Calculated properties

crystal; symmetry; method; single-crystal elastic constant C44 [GPa]; Poisson's ratio (Voigt–Reuss–Hill average); vL (polycrystal) [km s⁻¹]; polycrystalline transverse sound velocity [km s⁻¹]; θD from the mean sound velocity [K]
cubic TiAuIn; No. 216; PBEsol; 56.75; 0.328; 4.298; 2.173; 265.6